Computed values

At the DFT (PBE) level, the (11-20) surface of AgCrSe2 (R3m) (3.8 Å film) shows a work function of 4.83 eV.
At the r2SCAN+D3(BJ) level, the (0 0 1) surface plane of tetragonal LaC2 (slab thickness = 13.1 Å) shows a density of states within about 0.2 eV of the Fermi level of 0.316 states/eV per atom.
At the DFT (r2SCAN) level, the (0 0 1) surface plane of alpha-PbF2 (Pnma) (slab thickness = 15.7 Å) shows a theoretical band gap of 4.85 eV. Experimentally, bulk PbF2 (phase not stated) has a band gap of 5.8 eV (300 K).
At the DFT (PBEsol) level, the (11-20) surface of NiAl (R-3m) (6.8 Å film) shows a density of states within about 0.2 eV of the Fermi level of 0.677 states/eV per atom.